CoH(PF3)2(ads) → Co(PF3)2(ads) + H(ads) on Si-terminated CoSi2(111) by rev-vdW-DF2 -> stretched Co-H bond length in the TS geometry (bond breaking) 2.35 Å, abs(ν_imag) at the TS, rigid slab 356 cm⁻¹, net Bader charge on the adsorbate in the activated complex -0.34 e, ZPE correction to E_a,fwd -0.02 eV